1. IrSiO4 in P21: r2SCAN mass density 6.99 g/cm3, energy relative to the most stable decomposition products 92 meV per atom, energy of cohesion 5.75 eV/atom, DOS at the Fermi level 0.25 per eV per atom
2. cubic SrBi3 in Pm-3m, #221: r2SCAN mass density 9.20 g/cm3, energy of cohesion 2.64 eV/atom, DOS at the Fermi level 0.44 per eV per atom
3. orthorhombic FeBeB2 in Amm2, #38: PBEsol mass density 4.99 g/cm3, energy relative to the most stable decomposition products 102 meV per atom, DOS at the Fermi level 0.26 per eV per atom
4. rhombohedral Th3Mo2Os5 in R-3m, #166: r2SCAN mass density 15.89 g/cm3, energy relative to the most stable decomposition products 44 meV per atom, energy of cohesion 7.14 eV/atom, DOS at the Fermi level 0.93 per eV per atom
5. orthorhombic HfTi2Cr3Ge3 in Amm2, #38: PBEsol mass density 8.20 g/cm3, energy relative to the most stable decomposition products 110 meV per atom, DOS at the Fermi level 0.71 per eV per atom
6. tetragonal Ba2HfOS3 in P4/nmm, #129: r2SCAN mass density 5.26 g/cm3, energy relative to the most stable decomposition products 231 meV per atom, energy of cohesion 5.57 eV/atom
7. monoclinic La2YCuO5 in P21/m, #11: r2SCAN mass density 5.88 g/cm3, energy relative to the most stable decomposition products 62 meV per atom, energy of cohesion 6.50 eV/atom
8. hexagonal HfNbMn3Zn in P63mc, #186: r2SCAN mass density 8.94 g/cm3, energy relative to the most stable decomposition products 37 meV per atom, energy of cohesion 4.12 eV/atom, DOS at the Fermi level 0.74 per eV per atom
9. hexagonal Cr2ZnN in P63/mmc, #194: PBEsol mass density 7.17 g/cm3, energy relative to the most stable decomposition products 80 meV per atom, DOS at the Fermi level 0.74 per eV per atom
10. monoclinic LiV6OF23 in Cm, #8: r2SCAN+U+rVV10 mass density 3.62 g/cm3, energy relative to the most stable decomposition products 48 meV per atom
11. orthorhombic Na4Li5Cu5SiTe9 in C2221, #20: HSEsol mass density 4.91 g/cm3, energy relative to the most stable decomposition products 51 meV per atom
12. W4CrFePtCu in P4/nmm: r2SCAN mass density 15.61 g/cm3, energy of cohesion 6.21 eV/atom, DOS at the Fermi level 0.521 per eV per atom
13. GaGeTe in R-3m: r2SCAN+D4 mass density 5.37 g/cm3, energy relative to the most stable decomposition products -3 meV per atom; vs experiment: density 5.46 g/cm³ (rhombohedral, calculated from lattice parameters, X-ray)
14. trigonal Nb2Ni3P4 in P-3m1, #164: r2SCAN+rVV10 mass density 6.51 g/cm3, energy relative to the most stable decomposition products 37 meV per atom, energy of cohesion 5.48 eV/atom, DOS at the Fermi level 0.57 per eV per atom
15. orthorhombic Na4Li7Cu3SiTe9 in C2221, #20: r2SCAN mass density 4.30 g/cm3, energy relative to the most stable decomposition products 66 meV per atom, energy of cohesion 2.97 eV/atom
16. orthorhombic ScGa2N3 in Pmn21, #31: r2SCAN mass density 5.41 g/cm3, energy relative to the most stable decomposition products 73 meV per atom, energy of cohesion 5.10 eV/atom
17. ScAu2Zn in Fm-3m: r2SCAN mass density 12.05 g/cm3, energy relative to the most stable decomposition products 30 meV per atom, energy of cohesion 3.73 eV/atom, DOS at the Fermi level 0.45 per eV per atom
18. hexagonal AgSi3As5 in P63mc, #186: r2SCAN+rVV10 mass density 4.76 g/cm3, energy relative to the most stable decomposition products 128 meV per atom, energy of cohesion 3.63 eV/atom, DOS at the Fermi level 0.20 per eV per atom
19. orthorhombic ZnHfO3 in Pca21, #29: r2SCAN mass density 8.71 g/cm3, energy relative to the most stable decomposition products 67 meV per atom, energy of cohesion 6.14 eV/atom
20. monoclinic In2B in C2, #5: r2SCAN mass density 6.37 g/cm3, energy of cohesion 3.61 eV/atom, DOS at the Fermi level 0.30 per eV per atom
21. hexagonal Al3BC3 in P63/mmc, #194: r2SCAN mass density 2.68 g/cm3, energy relative to the most stable decomposition products 6 meV per atom, energy of cohesion 5.91 eV/atom; vs experiment: Al3BC3 (phase not stated): density 2.58 g/cm³ (ceramic)
22. monoclinic Ca2La2O5 in C2/m, #12: r2SCAN mass density 5.19 g/cm3, energy relative to the most stable decomposition products 55 meV per atom, energy of cohesion 6.34 eV/atom
23. monoclinic PrZn3WN5 in P21, #4: r2SCAN mass density 6.54 g/cm3, energy relative to the most stable decomposition products 118 meV per atom
24. TaVGe2 in Pbam, no spin: r2SCAN mass density 9.94 g/cm3, energy of cohesion 5.28 eV/atom, DOS at the Fermi level 0.706 per eV per atom